Simulation summary

compound; system; method; remark; thermodynamically stable charge state with the Fermi level at the Si valence band maximum [e]; q(EF = EC), Si [e]
Si vacancy containing added H near the interface of HfSiO4 with the (001) face of Si; d = 3.1 Å into Si, interface 1: upper Si(001)/HfSiO4; HISS; "one site in one model; shallow levels aren't counted; includes a wider rearrangement of the stack; its depth differs with its charge"; 1; -1
Si vacancy near the HfO2/Si(001) interface; 1.6 Å into the Si from interface 2, the lower (001) face of Si against HfO2, at a site bonded to 4 Si; DFT-r2SCAN; "one site in one model; shallow levels aren't counted; the defect moves or rebonds away from this site; includes a wider rearrangement of the stack; a charge may be bound only by the small cell"; 2; -1
near-interfacial H_i defect in the SiO2-on-Si(001) structure (model #2); bonded to 2 Si (charge +1) or 1 Si (charge -1), 1.1 Å into Si from interface 1; DFT-HSE06; "one site in one model; shallow levels aren't counted; includes a wider rearrangement of the stack; its depth differs with its charge"; 1; -1